Compound, Space group, Method, Result
CrMn3Co4, I4/mmm, r²SCAN, imaginary part of the interband dielectric function at 0.5 eV 44; imaginary part of the interband dielectric function at 0.75 eV 57; imaginary part of the interband dielectric function at 1 eV 60; imaginary part of the interband dielectric function at 1.25 eV 52; imaginary part of the interband dielectric function at 1.5 eV 43; imaginary part of the interband dielectric function at 2 eV 25
La2PI2, P-3m1, r2SCAN+rVV10, imaginary part of the interband dielectric function at 3 eV 3.5; imaginary part of the interband dielectric function at 5 eV 5.7
SrAu3Al4, P4/mmm, r²SCAN, imaginary part of the interband dielectric function at 0.5 eV 45; imaginary part of the interband dielectric function at 0.75 eV 49; imaginary part of the interband dielectric function at 1 eV 27; imaginary part of the interband dielectric function at 1.25 eV 20; imaginary part of the interband dielectric function at 1.5 eV 18; imaginary part of the interband dielectric function at 2 eV 8.5
Ba2Pd7, R-3m, r²SCAN, imaginary part of the interband dielectric function at 3 eV 12; imaginary part of the interband dielectric function at 5 eV 6.4
ThIn3, Pm-3m, r²SCAN, imaginary part of the interband dielectric function at 3 eV 7.2; imaginary part of the interband dielectric function at 5 eV 11
BaPdGa3, I4mm, r²SCAN, imaginary part of the interband dielectric function at 3 eV 6.7; imaginary part of the interband dielectric function at 5 eV 5.5
Mg2Rh5SiP2, P4/mbm, r²SCAN, imaginary part of the interband dielectric function at 3 eV 12; imaginary part of the interband dielectric function at 5 eV 8.7
Y3Ir8B6, Fmmm, r²SCAN, imaginary part of the interband dielectric function at 3 eV 15; imaginary part of the interband dielectric function at 5 eV 9.5
Cu3Ag, I4/mmm, r²SCAN, imaginary part of the interband dielectric function at 0.5 eV 6.1; imaginary part of the interband dielectric function at 0.75 eV 1.6; imaginary part of the interband dielectric function at 1 eV 0.60; imaginary part of the interband dielectric function at 1.25 eV 0.26; imaginary part of the interband dielectric function at 1.5 eV 0.14; imaginary part of the interband dielectric function at 2 eV 5.5
RuPt8, I4/mmm, r²SCAN, imaginary part of the interband dielectric function at 3 eV 13; imaginary part of the interband dielectric function at 5 eV 4.9
LaPt2InSi, P4/nmm, r²SCAN, imaginary part of the interband dielectric function at 3 eV 8.5; imaginary part of the interband dielectric function at 5 eV 8.9
DyCd3, Cmcm, r²SCAN, imaginary part of the interband dielectric function at 3 eV 12; imaginary part of the interband dielectric function at 5 eV 5.9
Mo3Rh2Ir3, Immm, r²SCAN, imaginary part of the interband dielectric function at 0.5 eV 105; imaginary part of the interband dielectric function at 0.75 eV 78; imaginary part of the interband dielectric function at 1 eV 65; imaginary part of the interband dielectric function at 1.25 eV 61; imaginary part of the interband dielectric function at 1.5 eV 61; imaginary part of the interband dielectric function at 2 eV 48
CaZnAl, Imm2, r²SCAN, imaginary part of the interband dielectric function at 0.5 eV 22; imaginary part of the interband dielectric function at 0.75 eV 41; imaginary part of the interband dielectric function at 1 eV 35; imaginary part of the interband dielectric function at 1.25 eV 29; imaginary part of the interband dielectric function at 1.5 eV 26; imaginary part of the interband dielectric function at 2 eV 24
MgV2Rh3, P4/mmm, r²SCAN, imaginary part of the interband dielectric function at 3 eV 22; imaginary part of the interband dielectric function at 5 eV 8.8
CaCu2Al5, Immm, r²SCAN, imaginary part of the interband dielectric function at 3 eV 21; imaginary part of the interband dielectric function at 5 eV 4.1
RuRhP, F-43m, r²SCAN, imaginary part of the interband dielectric function at 0.5 eV 69; imaginary part of the interband dielectric function at 0.75 eV 36; imaginary part of the interband dielectric function at 1 eV 19; imaginary part of the interband dielectric function at 1.25 eV 12; imaginary part of the interband dielectric function at 1.5 eV 6.5; imaginary part of the interband dielectric function at 2 eV 11
YAu11In, C2/m, r²SCAN, imaginary part of the interband dielectric function at 0.5 eV 107; imaginary part of the interband dielectric function at 0.75 eV 71; imaginary part of the interband dielectric function at 1 eV 51; imaginary part of the interband dielectric function at 1.25 eV 34; imaginary part of the interband dielectric function at 1.5 eV 24; imaginary part of the interband dielectric function at 2 eV 12
La2Sc2Sn2O, I4/mmm, r²SCAN, imaginary part of the interband dielectric function at 0.5 eV 27; imaginary part of the interband dielectric function at 0.75 eV 19; imaginary part of the interband dielectric function at 1 eV 17; imaginary part of the interband dielectric function at 1.25 eV 16; imaginary part of the interband dielectric function at 1.5 eV 15; imaginary part of the interband dielectric function at 2 eV 14
La2MgPt3Al4, P-4m2, r²SCAN, imaginary part of the interband dielectric function at 3 eV 7.1; imaginary part of the interband dielectric function at 5 eV 8.8
Fe2CoGaN, P4/mmm, r²SCAN, imaginary part of the interband dielectric function at 3 eV 16; imaginary part of the interband dielectric function at 5 eV 12
TiGaAl2, P4/mmm, r²SCAN, imaginary part of the interband dielectric function at 0.5 eV 52; imaginary part of the interband dielectric function at 0.75 eV 29; imaginary part of the interband dielectric function at 1 eV 19; imaginary part of the interband dielectric function at 1.25 eV 15; imaginary part of the interband dielectric function at 1.5 eV 13; imaginary part of the interband dielectric function at 2 eV 15
Sc3IrAl3Si2, P-62m, r²SCAN, imaginary part of the interband dielectric function at 3 eV 18; imaginary part of the interband dielectric function at 5 eV 9.6
Ca5Au4Zn, P4/mmm, r²SCAN, imaginary part of the interband dielectric function at 0.5 eV 20; imaginary part of the interband dielectric function at 0.75 eV 8.9; imaginary part of the interband dielectric function at 1 eV 5.0; imaginary part of the interband dielectric function at 1.25 eV 3.9; imaginary part of the interband dielectric function at 1.5 eV 3.3; imaginary part of the interband dielectric function at 2 eV 3.1